Computed values

PBE+U predicts that petedunnite (CaZnSi2O6) in C2/c, no. 15 has a calculated bandgap energy of 4.13 eV. DFT-PBEsol predicts that a freestanding sheet of W2S3Se in Cm, no. 8 (3-layer slab) (remark: doubtful) has a CBM depth below vacuum of 3.74 eV. PBE+D3 gives Au6AsPS6 in R3, no. 146 (remark: doubtful: it includes the strain energy of another functional's geometry) an Au3AsS3–Au3PS3 mixing energy (R3c endmembers as reference) of 1.538 meV per atom. LAK predicts that RhAl intermetallic in R-3m, no. 166 (remark: doubtful) has a DOS near EF (about ±0.4 eV) of 0.268 states/eV per atom. DFT-PBE predicts that TiNiCu in I4mm has a calculated bandgap energy of 0.00 eV. HSE06@PBE gives a freestanding sheet of lead selenide PbSe in Cmcm, no. 63 (4-layer slab) a calculated bandgap energy of 1.34 eV. Experiment gives bulk PbSe (phase not stated) a band gap of 0.27 eV (bulk). WC predicts that the (100) surface of MgFeF4 in Cmmm (10.0 Å film) has a highest spin magnetic moment among all atomic sites of 3.615 Bohr magnetons. RPBE predicts that a scheelite-type PbMoO4(001) slab (slab thickness = 12.3 Å) (remark: doubtful: it includes the strain energy of another functional's geometry) has a surface energy of 0.16 J/m^2. Stillinger-Weber (force field) gives Zn5S4Se in R3m, no. 160 a lowest Γ-point phonon frequency excluding acoustic modes (imaginary reported as negative) of 46.83 cm⁻¹. r2SCAN+rVV10 predicts that a freestanding sheet of BiSbSTe2 in R3m, no. 160 (1-layer-thick film) has a calculated Eg^dir of 1.306 eV. DFT-PBE gives a neutral V_Mg center (next to 1 S and 3 Se) in MgZnSSe in P3m1, no. 156 (48 atoms/cell) (remark: doubtful: the moment doesn't fit the electron count, so bands are partly filled on this k-mesh) a net μ_spin per cell of 0.821 Bohr magnetons and a highest spin magnetic moment among all atomic sites of 0.108 Bohr magnetons. AM05 predicts that the barium cobalt copper oxide Ba2CoCuO6 in P-3m1, no. 164 (remark: doubtful: it includes the strain energy of another functional's geometry) has a BaCoO3–BaCuO3 mixing energy (P63/mmc endmembers as reference) of -2.039 meV per atom. DFT-PBEsol gives a B33 ZrNi(001) slab (slab thickness = 10.1 Å) a surface energy of 2.11 J/m^2. HSEsol predicts that a freestanding sheet of Ti2STe2Se has a calculated bandgap energy of 0.00 eV. DFT (LDA) gives a freestanding sheet of CdI2-type MgI2 in P-3m1, no. 164 (4-layer slab) a CBM depth below vacuum of 3.01 eV. DFT-PBEsol gives the lanthanum aluminum oxide LaAlO3 in C2/m, no. 12 an average distance from Al to its 5 nearest neighbors of 1.899 Å.